Within DFT (PBEsol), the Li2Au5 (1 1 0) surface in C2/m (8.0 Å thin film) (remark: doubtful) is found to have a density of states within about 0.2 eV of the Fermi level of 0.275 states/eV per atom.
NiCu5 in C2/m was studied in DFT (PBEsol), where its density of states within about 0.2 eV of the Fermi level equals 0.415 states/eV per atom.
Within DFT (PBE), the (100) surface of TiGeSi in Fdd2 (6.2 Å film) is found to have a density of states within about 0.2 eV of the Fermi level of 0.792 states/eV per atom.
A (110) surface slab of IrV (about 8 Å thick, with aluminum in place of the outermost iridium) was studied in DFT (PBEsol), where its density of states within about 0.2 eV of the Fermi level equals 1.030 states/eV per atom.
Within DFT (PBEsol), a (001) surface slab of ScSb (film thickness ~12 Å) is found to have a density of states within about 0.2 eV of the Fermi level of 0.183 states/eV per atom.
The (101) surface of CuO in P42/mmc (7.6 Å film) was studied in PBE+D3(BJ), where its density of states within about 0.2 eV of the Fermi level equals 0.672 states/eV per atom.
The (100) surface of ZrCuInBi in P4/nmm (8.4 Å film) was studied in optB88-vdW, where its density of states within about 0.2 eV of the Fermi level equals 0.614 states/eV per atom.
A (100) surface slab of Fe4Ni (film thickness ~12 Å, {211}-oriented with respect to the parent cubic axes) was studied in PBE+rVV10L, where its density of states within about 0.2 eV of the Fermi level equals 1.085 states/eV per atom, its spin polarisation near the Fermi level equals -44.25 % and its largest spin moment on one atom equals 2.791 μB.